Computed values

wurtzite GaN with silicon substituted on 18.8% of cation sites and a compensating cation-vacancy concentration of 6.25% of cation sites, zero stress, one Ga36Si9N48 special quasirandom structure (SQS), single-domain by r2SCAN+rVV10 => clamped-ion piezoelectric constant e33 -0.78 C/m², internal-strain part of the piezoelectric constant e33 1.60 C/m², clamped-ion elastic constant C33 491 GPa
hydroxylated anatase TiO2(001) slab with 4.7 terminally bound OH per nm² of surface, surface Ti atom (bonded to 6 O; 1.5 Å below the adsorbate-free surface's top heavy atom) beside the adsorbed product of the step O-TiCl3* + H2O → O-TiCl2(OH)* + HCl (earlier: TiCl4 binds at O-H and loses Cl as HCl), θ = 0.78 nm⁻² by PBEsol ΔSCF on r2SCAN+rVV10 geometries (remark: its lab check passed, but had no case like this; the real surface's full reconstruction is left out; the product may have lower forms; less sure for a transition metal in a compound) => core-level Ti 2p3/2 binding-energy shift (relative to the substrate's own line) 0.10 eV
beta-Si3N4, C_N–H_i pair, charge -1, spin 1/2, on the N site with 3 Si at a mean 1.74 Å, about Cs symmetry, nucleus: Si with 4 N at 1.71 to 1.73 Å, 3.11 Å from the atom with the most spin, mean of 2 alike by DFT-HSE06 (remark: this charge is never the stable one; the isotropic part lacks core polarization) => isotropic ²⁹Si hyperfine coupling a -90.0 MHz, axial ²⁹Si hyperfine coupling b (A∥ = a + 2b) -3.96 MHz
Ni2Al3(10-10) surface [P-3m1, no. 164], outer planes as cut: AlNi/Al/AlNi/AlNi at depths of 0.0/1.2/2.3/3.5 Å, axes: 4.0 × 4.0 × 4.9 Å by r2SCAN+rVV10//rev-vdW-DF2 (remark: not checked against measurements) => surface energy 2.6 J/m²
ionization equilibrium [CrF2(H2O)4]⁺ ⇌ H⁺ + [CrF2(OH)(H2O)3] in aqueous media by ωB97M-V/C-PCM//B3LYP-D4 with no outer waters and a literature proton hydration energy (remark: the same calculation in ωB97M-V/SMD missed its lab check) => pKa at 25 °C 2.0
a-SiO2 with an OH site density of 4.1 sites/nm², pentakis(dimethylamido)tantalum adsorbed, 1.45 nm² supercell by ωB97M-V//r2SCAN+rVV10 (remark: not checked against measurements; one patch of a glass that a learned potential made; the slab has a lower form) => molecular adsorption energy (negative if bound) -1.20 eV
gas-phase DI process e⁻ + V(OH)4 → 2e⁻ + V(OH)3⁺ + OH by PBE0-D3(BJ)//ωB97X-D3(BJ) (remark: not checked against measurements) => thermochemical threshold energy at 0 K 11.42 eV
Al [Fm-3m, no. 225], cleavage through a sheet of Be on Al sites in the (111) plane, 3.63 Be atoms/nm² (1 per 4 primitive surface cells), charge-neutral supercell, cleaved between atomic layers 2.30 Å apart by PBEsol on rescaled r2SCAN geometries (remark: the same calculation in r2SCAN missed its lab check) => change in the relaxed work of separation per Be atom (its segregation energy from the crystal to the new surface, negative if it embrittles) 0.17 eV, relative change in the relaxed work of separation (from the pure crystal's) 5.1 %
YNiIn2 [Cmcm, no. 63], crystal structure from r2SCAN, cell edges a, c, b in order of increasing length by r2SCAN + Boltzmann transport with a constant mean free path (remark: this method missed its lab check) => apparent carrier density from the size of the mean Hall coefficient at 295 K 1.74 ×10²² cm⁻³, Hall mobility at 295 K per nm of mean free path 1.87 cm²/(V s)
Mo2CoB2 [Immm], (101) top surface, current along [11-1], single crystal with fully diffuse surfaces by r2SCAN + a Boltzmann size-effect model (remark: not checked against measurements; its bulk resistivity comes from a calculation that missed its lab check) => thin-film resistivity at 295 K (5 nm thick) 35.3 μΩ cm, thin-film resistivity at 295 K (10 nm thick) 29.1 μΩ cm, thin-film resistivity at 295 K (20 nm thick) 26.0 μΩ cm
Ca-substituted polar orthorhombic HfO2 with Ca on 3.12% of cation sites and 1.56% of the O sites vacant to compensate it, Hf31CaO63 SQS (one configuration), (001) film strained biaxially by -3%, collective polarization reversal with role reversal of polar and spacer layers by DFT-r2SCAN (remark: not checked against measurements) => switching barrier 84.0 meV per formula unit, energy of the reversed state relative to the start, with the dopants left in place 26.3 meV per formula unit, spontaneous polarization (half the charge switched along c) 57.3 μC/cm²
gas-phase dissociative ionization e⁻ + GeMe3(tBu) → GeMe3⁺ + tBu + 2 e⁻ by ωB97M-V//ωB97X-D3(BJ) (remark: not checked against measurements) => thermochemical threshold energy at 0 K 9.32 eV